NaCdPb in No. 189 by r2SCAN -> ΔH_f -0.2 eV/atom
Mn5Ga3Al2 in P4/mmm by r2SCAN -> volumetric mass density 6.37 g/cm^3, energy above the lowest-energy combination of other phases 2 meV atom⁻¹, cohesive energy of the solid 3.46 eV/atom, density of states at the Fermi energy 0.35 per eV per atom
La2FeO2Cl4 in P-4m2 by r2SCAN+rVV10 -> volumetric mass density 4.53 g/cm^3, energy above the lowest-energy combination of other phases 73 meV atom⁻¹, cohesive energy of the solid 5.43 eV/atom
rhombohedral La2NiMnO6 by r2SCAN+rVV10 -> volumetric mass density 7.08 g/cm^3, cohesive energy of the solid 6.30 eV/atom
Hf3Rh5 in Pbam by r2SCAN -> computed electronic band gap 0.0 eV
Mn3RhC in No. 115 by PBE -> volume 12 Å³/atom
CaFe2Ge2 in I4/mmm by r2SCAN -> net magnetic moment μ 0.0 Bohr magnetons per atom
CsTaS5 in No. 4 by r2SCAN+rVV10 -> ΔH_f -0.9 eV/atom